a-InGaZnO4 at a low density of 4.75 g/cm³, Ga atom (bonded to 4 O; 3.30 Å from the defect) at an O vacancy holding one H (charge +1; as H on metal; the missing O was bonded to 2 Ga and 1 Zn; nearest metals Zn at 2.0 Å, Ga at 2.5 Å, Ga at 3.3 Å, In at 3.6 Å and In at 3.7 Å) by HSE06 on r²SCAN geometries (remark: such values missed their lab check; a learned potential made the glass; includes a lasting rearrangement of the glass) -> nuclear quadrupole coupling constant C_Q of ⁷¹Ga 18.8 MHz
hexagonal SiC (space group P63mc), Pb substituting for Si at the (0001) stacking fault, (4,1) in Zhdanov notation,, 4H crystal, Zhdanov numbers ordered toward the Si face, Q = 0, vs. the same defect on a hexagonal bulk site by HSE06 on r²SCAN geometries (VASP) (remark: not checked against measurements) -> site energy at 0.3 Å from the fault center toward the cation face (cubic stacking) 0.049 eV, site energy E_site in cubic (ABC) stacking at a distance of 2.2 Å from the central plane of the fault in the anion-face direction 0.046 eV, E_site at d = 2.8 Å from the fault center (cation-face side, hexagonal layer) 0.001 eV